First-principles data

We ran optB88-vdW//r2SCAN+rVV10 on the reaction O-H* + RuCpEt(CO)2 → O-Ru(C5H5)(CO)2* + C2H6 (RuCpEt(CO)2 = dicarbonyl(cyclopentadienyl)(ethyl)ruthenium) on amorphous WO3, OH coverage 4.1 nm⁻² (native WOx model) (cell footprint 1.46 nm²) (remark: not checked against measurements; one patch of a glass that a learned potential made) and found that its reaction energy from the separated reactants to the adsorbed products is -2.03 eV, its E(separated products) − E(separated reactants) is -1.64 eV and its E_des of the gaseous product is 0.39 eV.
When the reaction O-H* + HfCl4 → O-HfCl3* + HCl at a full inhibitor layer of pyridine (bound by pyridine + H* → C5H6N*; 1.4 per nm²), less one molecule per cell, on amorphous TiO2 with 4.1 OH per nm² (1.46 nm² cell, gas at 10 Pa) is calculated with transition-state theory on r2SCAN+rVV10 (remark: not checked against measurements; one patch of a glass that a learned potential made; with estimated vibrations), the log10 of the desorption rate constant of the gaseous product in s⁻¹ at 250 °C is 12.2 and the log10 γ (γ = reaction probability per collision) at 250 °C is 0.0.
When a shorted FeCAP made of (001)-oriented Pca21 Hf0.5Zr0.5O2 and W(110) electrodes (single-domain ordered alloy film of 8 cation planes at a biaxial strain of -2%, atomically sharp contacts to bcc tungsten strained to match it, polarization with respect to the cubic fluorite phase) is calculated with r2SCAN+rVV10 (remark: not checked against measurements), the zero-field OOP polarization of the mid-film geometry (ref. cubic fluorite) is 63.6 μC/cm², the electric flux density D at mid-thickness of the film is 64.2 μC/cm², the mid-film ε⊥ (vs. bulk clamped to the film's in-plane lattice) is -0.1 % and the mean bulk cation–anion polar displacement along the out-of-plane direction is 0.30 Å.
When the gas-phase reaction [Zn(OtBu)2]2 → 2 Zn(OtBu)2 is calculated with a collision-limit estimate on r2SCAN-D4//PBE0-D3(BJ) (remark: not checked against measurements), the log10(k∞,max/s⁻¹) at 200 °C is 2.0, the log10(k∞,max/s⁻¹) at 300 °C is 5.3 and the log10(k∞,max/s⁻¹) at 400 °C is 7.6.